{"formula": "HgSnBi2", "sg": "#225", "xc": "DFT (r2SCAN)", "remark": "doubtful", "density of states within about 0.2 eV of the Fermi energy [states/eV per atom]": 0.638, "⟨vF⟩ [10⁵ m/s]": 8.573}
{"formula": "Y2C (diyttrium carbide)", "case": "(001)-oriented slab, about 8 Å thick, with Lu for the outermost Y", "xc": "MS0", "electron work function [eV]": 2.85}
{"formula": "ZrRh5In4(110) surface", "sg": "#123", "case": "6.9 Å film", "xc": "DFT (r2SCAN)", "γ_surf [J/m^2]": 1.28}
{"formula": "Ru2RhPt", "sg": "P4mm", "xc": "DFT (r2SCAN)", "density of states within about 0.4 eV of the Fermi energy [states/eV per atom]": 1.043}